Crystal	Symmetry	System	Method	Computed band gap [eV]
Mg2AgO6I	R3	-	hybrid DFT (HSE06)	2.20
Ni-Rh-Cu compound Ni4Rh5Cu	P4/mmm	on the lattice of Ni4Pt5Cu	hybrid DFT (HSE06)	0.00
Sc-Hf-Lu-Ti compound ScHfLuTi5	Amm2	-	DFT-PBEsol	0.00
Al6Te2Se3S	P3m1	-	PBEsol+D3	0.88